DFT results

Formula, Space group, Functional, Formation energy per atom [eV/atom]
monoclinic ordered Hf0.5Zr0.5Si, "P21/m, #11", PET-OMat-S (machine-learned potential), -0.88